According to r²SCAN, cubic magnesium oxide [Fm-3m, no. 225] (in shear on (111) along [-1-12], other stresses relaxed) (remark: past the first instability in r2SCAN) has a Mg-O bond length (most elongated bond of this type) under a shear strain of 17.5% of 2.327 Å, a Mg-O bond length (most elongated bond of this type) under a shear strain of 21% of 2.381 Å, a Mg-O bond length (most elongated bond of this type) under a shear strain of 24.5% of 2.436 Å, a Mg-O bond length (most elongated bond of this type) under a shear strain of 28% of 2.492 Å, a Mg-O bond length (most elongated bond of this type) under a shear strain of 31.5% of 2.550 Å and a Mg-O bond length (most elongated bond of this type) under a shear strain of 35% of 2.610 Å.